{"formula": "rhombohedral AuBi8Pd3", "sg": "R-3", "xc": "r²SCAN", "net magnetization [μB per atom]": 0.0}
{"formula": "V64NiAl31C32", "sg": "P-6m2", "xc": "GGA-PBEsol", "calculated density [g/cm3]": 5.05, "E_hull (compound itself excluded from the hull) [meV atom⁻¹]": 7, "density of states at the Fermi level [per eV per atom]": 0.60}
{"formula": "hexagonal CuPt3Y2", "sg": "P63/mmc", "xc": "r²SCAN", "calculated density [g/cm3]": 12.66, "E_hull (compound itself excluded from the hull) [meV atom⁻¹]": 24, "cohesive energy per atom [eV/atom]": 5.90, "density of states at the Fermi level [per eV per atom]": 0.39}
{"formula": "NaAlSe2", "sg": "I-42d", "xc": "G0W0 with spin-orbit coupling", "calculated energy band gap [eV]": 4.5}
{"formula": "tetragonal CuInMgTe3", "sg": "I-42d", "xc": "r2SCAN+rVV10", "remark": "no self-trapped carrier was found", "stabilisation energy of the self-trapped hole relative to the delocalised hole [eV]": 0.00}
{"formula": "cubic BHfRh3", "sg": "Pm-3m", "xc": "r²SCAN", "mean atomic volume [A^3/atom]": 14}
{"formula": "rhombohedral ErN2Nb", "sg": "R-3m", "xc": "r²SCAN", "calculated density [g/cm3]": 9.97, "E_hull (compound itself excluded from the hull) [meV atom⁻¹]": 105, "density of states at the Fermi level [per eV per atom]": 0.37}
{"formula": "LiNb2Se4", "sg": "P-3m1", "xc": "r²SCAN", "shear modulus of elasticity [GPa]": 29, "E-modulus [GPa]": 72}
{"formula": "rhombohedral ordered Hf0.5Zr0.5N(10-14) slab", "sg": "R-3m", "xc": "the study of adsorption in BEEF-vdW (on RPBE's structures)", "σ_BEEF-vdW(ΔE_ads(O)) [eV]": 0.38}
{"formula": "tetragonal ordered Hf0.5Zr0.5C", "sg": "P4/mmm", "xc": "r2SCAN+rVV10", "net magnetization [μB per atom]": 0.0}
{"formula": "monoclinic As2SSc6", "sg": "C2/m", "xc": "r2SCAN+rVV10", "maximum local moment m_max [μ_B]": 0.25, "saturation magnetisation μ_0M_s [T]": 0.00, "magnitude of the spin polarization at the Fermi level [%]": 0.00, "ferromagnetic stabilization energy relative to the lowest competing magnetic order [meV per magnetic atom]": -5}
{"formula": "monoclinic Ge11HfN16", "sg": "Pm", "xc": "r2SCANh", "net magnetization [μB per atom]": 0.0}